Calculated properties

With PBE, we obtain for C2Hf3N3Zr2 [R3m] an E_f of -1.5 eV/atom.
Calculations on FeB-type hafnium monosilicide [Pnma] with PBE yield an E_f of -0.8 eV/atom. Experiment gives it a formation enthalpy of -34 kcal/mol (298 K, listed as formation energy).
Calculations on HfWTe8 [P422] with PBE (remark: doubtful: it includes the strain energy of another functional's geometry) yield an E_f of -0.2 eV/atom.
With PBE, we obtain for CaAlGa3O7 [P1] an E_f of -2.3 eV/atom.
With PBEsol, we obtain for BiK2NbO6 [Fm-3m] an E_f of -1.9 eV/atom.
Calculations on C6NbTa2Ti2V [Amm2] with r²SCAN yield an E_f of -0.8 eV/atom.
With PBEsol, we obtain for SSe3Te2Zn6 [P1] an E_f of -0.4 eV/atom.
Calculations on a free-standing 2D crystal of PtSe4Sn [P2/m] (number of layers: 1) with PBEsol (remark: doubtful: it includes the strain energy of another functional's geometry) yield an E_f of -0.4 eV/atom.